Simulation summary

We ran DFT (r2SCAN) on Mg3Cu2In in P4/mmm and found that its energy of formation is -0.08 eV/atom.

When Ruddlesden-Popper Sr3Fe2O6 in I4/mmm is calculated with hybrid DFT (HSE06) (remark: not the ground state; doubtful), the computed band gap is 1.26 eV.